{"formula": "Si(111) with 100% of its topmost atoms present as Si–H (one H each)", "case": "band of the rock of CH3 bonded to Si (the highest in wavenumber of 3 such; 3 modes per cell) at the reacting site after the step Si-H* + SiMe3(NMe2) → Si-SiMe3* + HNMe2, cell area 1.2 nm²", "xc": "PBEsol", "remark": "not checked against measurements; the product may have lower forms", "per-cell infrared absorption intensity for light polarized normal to the surface [km/mol]": 67}
{"formula": "β-phase Si3N4 (0001) surface with areal densities of 6.0 NH2/nm² and 6.0 NH/nm²", "case": "band of the antisymmetric N-H stretch of weakly hydrogen-bonded NH2 bonded to Si (2 modes per cell) at the reacting site after the step N-H* + Hf(MeCp)2Me(OMe) → N-Hf(MeCp)2(OMe)* + CH4, cell area 1.5 nm²", "xc": "PBEsol", "remark": "not checked against measurements; the product may have lower forms; rough, from few k-points", "absolute IR intensity A per cell (E ∥ surface, both directions summed) [km/mol]": 390}
{"formula": "α-cristobalite SiO2(101) with a single-silanol density of 4.9 nm⁻²", "case": "band of the bend of OH bonded to Si (the lower in wavenumber of 2 such; 2 modes per cell) at the reacting site after the step O-HfCl3* + N2H4 → O-HfCl2(NHNH2)* + HCl (earlier: HfCl4 binds at O-H and loses Cl as HCl), cell area 1.6 nm²", "xc": "PBEsol", "remark": "not checked against measurements; the product may have lower forms; less sure, as it couples to atoms that were held; rough, from few k-points", "absolute IR intensity A per cell (E ∥ surface, both directions summed) [km/mol]": 190}
{"formula": "hydroxylated monoclinic HfO2(-111) with terminal and bridging OH densities of 2.3 and 2.3 nm⁻² respectively", "case": "band of the bend of OH bonded to two Hf (mixed with the skeletal bend at OH bonded to two Hf; symmetric Hf-O stretch of OH bonded to two Hf; the 5th highest in wavenumber of 5 such; 2 modes per cell) at the reacting site after the step O-H* + HfCl4 → O-HfCl3* + HCl, cell area 1.3 nm²", "xc": "PBEsol", "remark": "not checked against measurements; the product may have lower forms; less sure, as it couples to atoms that were held", "per-cell infrared absorption intensity for light polarized normal to the surface [km/mol]": 31}
{"formula": "Ge(100)-(2×1):H with one H bonded to each Ge of every dimer", "case": "band of the rock of CH3 bonded to N (the highest in wavenumber of 3 such; one mode per cell) at the reacting site after the step Ge-H* + SiMe3(NMe2) → Ge-NMe2* + SiHMe3, cell area 1.3 nm²", "xc": "PBEsol", "remark": "not checked against measurements; the product may have lower forms", "per-cell infrared absorption intensity for light polarized normal to the surface [km/mol]": 1.1}
{"formula": "hydroxylated alpha-Al2O3 (0001) carrying 15.3 × 10¹⁴ bridging OH/cm²", "case": "band of the bend of OH bonded to two Al (the 3rd highest in wavenumber of 3 such; one mode per cell) at the reacting site after the step O-H* + MoF6 → O-MoF5* + HF, cell area 1.4 nm²", "xc": "PBEsol", "remark": "not checked against measurements; the product may have lower forms; rough, from few k-points", "absolute IR intensity A per cell (E ∥ surface, both directions summed) [km/mol]": 43}
{"formula": "Si0.5Ge0.5(100)-(2×1), with one H on each dimer atom", "case": "band of the antisymmetric Hf-Cl stretch of Cl bonded to Hf (2 modes per cell) at the reacting site after the step Si-H* + HfCl4 → Si-HfCl3* + HCl, 1.2 nm² cell", "xc": "PBEsol", "remark": "not checked against measurements; one random arrangement of the alloy; the product may have lower forms", "per-cell infrared absorption intensity for light polarized normal to the surface [km/mol]": 2.0}